First-principles data

Formula & Space group & Theory & Frequency of the lowest Γ-point optical mode (negative values denote imaginary frequencies) [cm^-1] \\
\hline
Ag$_{3}$BaGe & I4mm, #107 & PET-OMAD-S (machine-learned potential) & 27.88 \\